{"formula": "In₄GaTe₃Se₂", "sg": "R3̄m", "xc": "HSE06", "remark": "doubtful: it includes the strain energy of another functional's geometry", "formation energy from the elements [eV atom⁻¹]": -0.36}
{"formula": "PdSnSe₄", "sg": "C2/m", "xc": "LDA", "remark": "doubtful: it includes the strain energy of another functional's geometry", "formation energy from the elements [eV atom⁻¹]": -0.33}
{"formula": "Be₂AlGaSi₂N₆", "sg": "P1", "xc": "LDA", "formation energy from the elements [eV atom⁻¹]": -1.37}
{"formula": "NiCu₄", "sg": "I4/mmm", "xc": "r²SCAN+rVV10", "remark": "doubtful: it includes the strain energy of another functional's geometry", "formation energy from the elements [eV atom⁻¹]": 0.02}
{"formula": "SrCuGe", "sg": "P2₁3", "xc": "mBEEF", "remark": "doubtful: it includes the strain energy of another functional's geometry", "formation energy from the elements [eV atom⁻¹]": -0.41}
{"formula": "Cu2CdSiTe4", "sg": "Aem2", "xc": "PET-MAD-S 1.6 (machine-learned potential)", "formation energy from the elements [eV atom⁻¹]": -0.17}
{"formula": "IrNi2", "sg": "I4/mmm", "xc": "PBEsol", "formation energy from the elements [eV atom⁻¹]": 0.06}
{"formula": "RbCaF₃", "sg": "P4/mbm", "xc": "PBEsol", "formation energy from the elements [eV atom⁻¹]": -3.46}
{"formula": "YZnNiGe₂", "sg": "I4̄m2", "xc": "HSE06", "remark": "doubtful: it includes the strain energy of another functional's geometry", "formation energy from the elements [eV atom⁻¹]": -0.63}
{"formula": "CuCoAl", "sg": "P6̄2m", "xc": "r2SCAN", "formation energy from the elements [eV atom⁻¹]": -0.11}
{"formula": "Zr₂V₃Ir", "sg": "P6₃/mmc", "xc": "r²SCAN+SOC", "remark": "doubtful: it includes the strain energy of another functional's geometry", "formation energy from the elements [eV atom⁻¹]": -0.46}
{"formula": "Nb₂Cr₃Mo", "sg": "R3̄m", "xc": "RPA@r²SCAN", "formation energy from the elements [eV atom⁻¹]": -0.01}
{"formula": "Sc2Pt4AlGe", "sg": "Amm2", "xc": "PBEsol", "formation energy from the elements [eV atom⁻¹]": -1.08}
{"formula": "Sc₈Si₄TeSe₃", "sg": "R3̄m", "xc": "r²SCAN+SOC", "remark": "doubtful: it includes the strain energy of another functional's geometry", "formation energy from the elements [eV atom⁻¹]": -1.26}
{"formula": "Ta2W", "sg": "I4/mmm", "xc": "mBEEF", "remark": "doubtful: it includes the strain energy of another functional's geometry", "formation energy from the elements [eV atom⁻¹]": -0.06}
{"formula": "Mg₂AlIn₃Te₈", "sg": "C2", "xc": "WC", "remark": "doubtful: it includes the strain energy of another functional's geometry", "formation energy from the elements [eV atom⁻¹]": -0.43}